- bare (110)-oriented tungsten surface, surface W atom (bonded to 10 W, and to O and N of the adsorbate; 0.1 Å above the adsorbate-free surface's top heavy atom) beside intact adsorbed NO, surface coverage 0.88 nm⁻²: RPBE ΔSCF on r2SCAN+rVV10 geometries (remark: its lab check passed, but had no case like this; at best metastable, as a reacted form is lower) W 4f7/2 core-level binding energy relative to EF (calibrated against one experimental peak) 31.64 eV, tungsten 4f7/2 core-electron binding energy shift (ΔCEBE) from the same level in the substrate 0.25 eV